Simulation summary

formula & space group & system & functional & theoretical energy band gap [eV] \\
\hline
TaNbO4 & Cmmm & at 20 GPa & r2SCAN & 0.00 \\